| Formula | Case | Method | Remark | Result |
|---|---|---|---|---|
| decomposition of chemisorbed or physisorbed CCN to surface-bound C2 and N on Al/Ni-terminated NiAl(110) | - | RPBE//rev-vdW-DF2 | not checked against measurements | Δ_rE for separately adsorbed species 0.33 eV |
| bare Mo(110) | reaction MoCl3* → MoCl2* + Cl* (further dissociation; following MoCl5 → MoCl4* + Cl* and then MoCl4* → MoCl3* + Cl*; the grafted Mo is bonded to three Mo of the surface), 1.12 nm² cell | r2SCAN+rVV10 | not checked against measurements | energy of the products relative to the reactants -0.56 eV; reaction energy for forming the product at the most favorable site found -0.89 eV |